crystal & case & method & remark & charge transition level above the Si VBM for +1 → 0, at the fixed geometry of the initial charge state [eV] & lattice relaxation energy following the vertical +1 → 0 transition [eV] & charge transition level above the Si VBM for 0 → +1, at the fixed geometry of the initial charge state [eV] & lattice relaxation energy following the vertical 0 → +1 transition [eV] & mass-weighted displacement ΔQ between charge states +1 and 0 [amu^½ Å] \\
\hline
SiO$_2$ on (111) silicon (model 2) & Si dangling bond (backed by three Si, a centre of the Pb family) near the interface, in the silicon, 1.1 Å away from interface 2 & HSE06 & one site in one model; this method failed its lab check & 0.39 & 0.25 & -0.18 & 0.32 & 2.3 \\